Pnma Ir2Si(010) on Fd-3m Si(110) | r2SCAN+rVV10 | shortest distance across the interface: 2.32 Å | interface dipole: 0.444 eV
cubic Rh (111) grown on cubic TiC (100), fit 2 | r2SCAN+rVV10 | ideal work of separation: 3.56 J/m^2 | shortest distance across the interface: 2.08 Å | contact potential across the interface: 0.581 eV
hexagonal ZnO (11-20) covered by TaN (11-20) (P-6m2) | r2SCAN+rVV10 with HSE06 band edges (remark: this method failed a lab check: a barrier's change between two metals on one substrate) | n-type barrier height: -0.0505 eV | p-type barrier height: 2.57 eV
cubic Al (111) grown on trigonal La2O2S (01-11) | r2SCAN+rVV10 (remark: this method failed a lab check: work of separation) | ideal work of separation: 0.893 J/m^2
Fm-3m La(111) on Fm-3m CaF2(111) | r2SCAN+rVV10 (remark: this method failed a lab check: work of separation) | ideal work of separation: 0.859 J/m^2
Ca(BF4)2 (I4_1/acd, #142) | r²SCAN | incompressibility: 27 GPa
cubic MgS (100) grown on rhombohedral Bi2GeTe4 (0001) | r2SCAN+rVV10 | ideal work of separation: 0.322 J/m^2 | shortest distance across the interface: 3.28 Å | interface dipole: 0.101 eV
trigonal CaSb2O6 (10-11) on rhombohedral MgB9N (10-11) | r2SCAN+rVV10 with HSE06 band edges | band offset VBM(CaSb2O6) − VBM(MgB9N): -2.98 eV | band offset CBM(CaSb2O6) − CBM(MgB9N): -0.534 eV